First-principles data

According to HSE06 on r2SCAN geometries, a Zn atom (bonded to 4 O; 3.55 Å from the defect) at interstitial H (charge +1; as a hydroxyl; nearest metals In at 2.6 Å, In at 2.7 Å, Zn at 2.8 Å, Zn at 3.0 Å and In at 3.1 Å) in underdense amorphous InGaZnO4 of density 5.53 g/cm³ (remark: such values missed their lab check; a learned potential made the glass) has a QCC C_Q for Zn-67 of -20.3 MHz.
According to RPBE//rev-vdW-DF2, dissociation of adsorbed Rh(C2H4) into Rh* and C2H4* on Rh(111) has a transition-state energy relative to the adsorbed reactant of 0.83 eV.
According to HSE06 on r2SCAN geometries, a Zn atom (bonded to 4 O; 3.52 Å from the defect) at an O vacancy (charge +2; the missing O was bonded to 2 In, 1 Ga and 1 Zn; nearest metals In at 2.1 Å, Zn at 2.4 Å, Ga at 2.4 Å, In at 2.7 Å and In at 3.5 Å) in amorphous In-Ga-Zn oxide (In:Ga:Zn = 2:1:1) (remark: such values missed their lab check; a learned potential made the glass; the structure isn't a minimum in HSE06) has a QCC C_Q for Zn-67 of -21.6 MHz.
At the LDA on r2SCAN+rVV10 geometries level, a free-standing (001) film of 6 cation layers cut from polar orthorhombic (Pca21) HfO2 (polar axis c, 1×2 cell, with 2 × (OH⁻ added on the positive face and H⁺ added on the negative face), doped with 1 Ba for Hf and 1 O vacancy per 52 Å² cell, dopants in the outermost cation layer at the polarization's positive face) (remark: not checked against measurements; sensitive to the arrangement of H) shows a change in E_vac(positive polar face) − E_vac(negative polar face) due to doping of 0.17 eV.
According to a collision-limit estimate on CCSD(T)//PBE0-D3(BJ), the gas-phase reaction ZrBr4 → ZrBr3 + Br (remark: not checked against measurements) has a log10 of an upper bound on the high-pressure rate constant in s⁻¹ at 200 °C of -27.3, a log10 of an upper bound on the high-pressure rate constant in s⁻¹ at 300 °C of -19.5 and a log10 of an upper bound on the high-pressure rate constant in s⁻¹ at 400 °C of -14.0.
At the LAK on r2SCAN geometries level, an O atom (bonded to 4 In at 2.12 to 2.35 Å) in amorphous In-Ga-Zn-O (In:Ga:Zn = 3:1:1) (defect-free, quenched sample 2) (remark: such values missed their lab check; a learned potential made the glass) shows a C_Q(¹⁷O) of 1.17 MHz.
According to transition-state theory on HSE06-D3(BJ)//r2SCAN+rVV10, the reaction [CHO2]* + Mo(CO)6 → [CHO2]Mo(CO)5* + CO at a full inhibitor layer of HCOOH (bound by HCOOH + OH* → CHO2* + H2O; 4.1 per nm²), less one molecule per cell, on amorphous SiO2 with 4.1 OH per 100 Å² of surface (1.45 nm² cell, gas at 10 Pa) (remark: not checked against measurements; one patch of a glass that a learned potential made; the slab has a lower form; with estimated vibrations) has an activation energy from the local Arrhenius slope for gaseous product desorption at 250 °C of 0.08 eV and a decadic logarithm of the rate constant for release of the gaseous product from the surface in s⁻¹ at 250 °C of 12.7.
At the transition-state theory on rev-vdW-DF2//r2SCAN+rVV10 level, the reaction O-H* + MoOCl4 → O-MoOCl3* + HCl at a full inhibitor layer of butylphosphonic acid (bound by BuPO3H2 + OH* → PC4H10O3* + H2O; 5.4 per nm²) on amorphous Al2O3 with 7.2 OH per 100 Å² of surface (1.11 nm² cell, gas at 10 Pa) (remark: not checked against measurements; from a constrained structure, not a true saddle; one patch of a glass that a learned potential made; the reference layer relaxed to a lower form; the slab has a lower form; with estimated vibrations) shows a log10(k/s⁻¹) from the adsorbed state at 400 °C of -54.7.
According to B2GP-PLYP-D3(BJ)//ωB97X-D3(BJ), the electron-induced loss of a singly charged iodine cation from gas-phase GeHI leaving neutral GeH and 2 free electrons (remark: not checked against measurements) has a 0 K thermochemical threshold energy of 13.10 eV.
At the CCSD(T)//ωB97X-D3(BJ) level, the gas-phase ion-pair dissociation e⁻ + AlCl2(NH2) → AlCl(NH2)⁺ + Cl⁻ + e⁻ (remark: not checked against measurements) shows a 0 K thermochemical threshold energy of 8.87 eV.
At the TASK level, model 2 of the a-SiO2/a-InGaZnO4 interface with a nearby O vacancy and added N (1.8 Å into the amorphous SiO2 from interface 2) (remark: one site in one model; one charge is only metastable; the same calculation in HSE06 missed its lab check) shows an E_t − E_v (+3/+2), a-InGaZnO4 of -0.27 eV.
At the rev-vdW-DF2 level, substitutional Ta at a top-layer Al site of the Al/Co-terminated CoAl(110) surface (remark: this method missed its lab check on pure metals) shows an energy to replace one aluminum atom with tantalum using the elemental solids as reservoirs of 0.59 eV and an E_segr from a like site at 4.1 Å depth to this site (negative if exothermic) of -0.06 eV.
At the LAK on r2SCAN geometries level, 1.85 at.% As-substituted Si (Fd-3m, impurity density 9.2×10²⁰ cm⁻³) (periodic array of neutral dopants, at the undoped r2SCAN lattice, no spin-orbit coupling) (remark: the same calculation in HSE06 missed its lab check) shows a calculated ΔE_g on doping (host-like band edges) of -0.013 eV.
According to B2GP-PLYP-D3(BJ)//ωB97X-D3(BJ), the gas-phase ion-pair formation e⁻ + SiMe(CF3) → SiMe⁺ + CF3⁻ + e⁻ (remark: not checked against measurements) has a 0 K thermochemical threshold energy of 8.34 eV.
According to r²SCAN, the [010] symmetric tilt grain boundary with (105) boundary plane in C11b WSi2 has a radius of the largest empty sphere, measured to the nearest atom center of 2.10 Å.
At the PBE0-D3(BJ)//ωB97X-D3(BJ) level, the H-loss channel forming SiH2Br⁻ in DEA to gaseous SiH3Br (remark: not checked against measurements) shows a 0 K thermochemical threshold energy of 1.76 eV.
According to transition-state theory on r2SCAN+rVV10, the reaction Ru(EtCp)2 → C14H17Ru* + H* (by C-H scission; Ru(EtCp)2 = bis(ethylcyclopentadienyl)ruthenium) at a full inhibitor layer of 3-hexyne (bound by hexyne → C6H9* + ½ H2; 2.7 per nm²), less one molecule per cell, on clean Cu(111) surface (1.48 nm² cell, gas at 10 Pa) (remark: not checked against measurements; the inhibitors move aside, over an unknown barrier; with estimated vibrations) has an activation energy for reaction out of the adsorbed state from the Arrhenius equation at 250 °C of 1.44 eV, a log₁₀ of the Arrhenius prefactor for the surface reaction starting from the adsorbed state, in s⁻¹, at 250 °C of 13.9, a log10(k/s⁻¹) from the adsorbed state at 250 °C of 0.0, a log10 of the rate constant of the reverse reaction in s⁻¹ at 250 °C of 3.1 and a log10 of the reactive uptake coefficient at 250 °C of -9.3.
According to r²SCAN, an O atom (bonded to 2 In and 1 Zn; 2.93 Å from the defect) at an O vacancy holding one H (charge -1; as H on metal; the missing O was bonded to 1 In, 1 Ga and 2 Zn; nearest metals Ga at 1.7 Å, Zn at 2.1 Å, In at 2.5 Å, Zn at 2.9 Å and Zn at 3.5 Å) in amorphous In-Ga-Zn-O (In:Ga:Zn = 4:2:3) (remark: such values missed their lab check; a learned potential made the glass; it may ionize in a larger cell; metals trap two of the electrons, and in HSE06 such forms are almost never as stable as charge +1) has a C_Q(¹⁷O) of 3.94 MHz and an asymmetry η_Q of the quadrupole coupling tensor of 0.63.
At the DLPNO-CCSD(T)/CBS//B3LYP-D4 plus ωB97M-V/SMD solvation with no outer waters and a literature proton hydration energy level, ligand substitution in aqueous medium ([NbO(OH)3(H2O)2] + H⁺ + HSO4⁻ ⇄ [Nb(SO4)(OH)3(H2O)2] + H2O) (ligand, in any protonation state: sulfate) (remark: not checked against measurements, and ωB97M-V/SMD's mean absolute error on binding constants is 8.1 log units) shows a logarithmic equilibrium constant log K at 25 °C of -1.5.
At the RPBE//rev-vdW-DF2 level, Al(C2H5) adsorbed on the Al/Sc-terminated (111) surface of Al3Sc precovered with Al at 13.8 nm⁻² (1.16 nm² cell) (remark: the same calculation in rev-vdW-DF2 missed its lab check on clean surfaces) shows an E_form (ref. Al(s), CH4(g), H2(g)) of 1.52 eV and an adsorption energy penalty vs. the clean surface (positive = weaker binding) of 0.30 eV.
At the HSE level, Al on N's site in a stack of monoclinic ZrO2(010) between TiN(001) electrodes (2.4 Å from the electrode's outer plane at interface 1, at a site bonded to 5 Ti, 9.2×10¹³ per cm²) (remark: one site in one model; the defect moves or rebonds away from this site; includes another atom's leaving its site; includes a wider rearrangement of the stack; a hybrid's energy for a metal is a doubtful reference; not checked against measurements) shows a formation energy at the electrode's Fermi level (against fcc Al and N2 molecules) of 2.81 eV.
According to RPBE//rev-vdW-DF2, CH3CCH on Hf/N-terminated HfN(100) (remark: the same calculation in rev-vdW-DF2 missed its lab check; the program warned about an electronic state) has an adsorption energy E_ads (negative = bound) of -1.19 eV and an E_form using CH4 gas and H2 gas as references of 3.77 eV.
According to RPBE on rescaled r2SCAN geometries, a substrate-free layer, 0.57 nm thick, parallel to the (110) plane of CuAl2 [I4/mcm] (5 atomic layers, both faces Al-terminated and cut 1.35 Å above the next Al layer, 300 K, current along [1-1-1]) (remark: not checked against measurements) has a ballistic-limit G/W of 7.79 G₀/nm, a ballistic conductance per unit area of 1.05 ×10¹⁵ S/m², a ballistic conductance per unit area normalised by its bulk value of 1.08 and a conductivity relative to bulk at the same constant relaxation time of 0.782.
According to transition-state theory on rev-vdW-DF2 on r2SCAN+rVV10 geometries, one CO2 molecule in OSG (SiCOH) with two methyl groups per three Si atoms (modeled as Si27C18O45H54) (remark: not checked against measurements; the glass is a bond-switching model; uncertain by an order of magnitude or more; a real film may be far more permeable; in some cells one of the path's saddles is unconfirmed, so the barrier may be too low, or a lower path may be missing, or what the saddle joins is unconfirmed, or the top is approximate, as no saddle converged) has a dilute-gas permeability at 25 °C (log10 of the value in mol/(m s Pa), median of 5 cells) of -17.8, a dilute-gas permeability at 200 °C (log10 of the value in mol/(m s Pa), median of 5 cells) of -16.8 and a dilute-gas permeability at 400 °C (log10 of the value in mol/(m s Pa), median of 5 cells) of -16.2.